Calculated properties

1. BaCaZn [I4mm]: optB86b-vdW (remark: doubtful: it includes the strain energy of another functional's geometry) heat of formation -0.16 eV atom⁻¹
2. LaPrLi₂In₁₀ [I4/mmm]: PBEsol heat of formation -0.35 eV atom⁻¹
3. MgZnCd₃STe₄ [Cc]: PBEsol (remark: doubtful: it relaxed to a cell whose proportions differ from the given one's by over 8%) heat of formation -0.52 eV atom⁻¹
4. yttrium scandate (YScO₃) [Pmn2₁]: r2SCAN heat of formation -3.72 eV atom⁻¹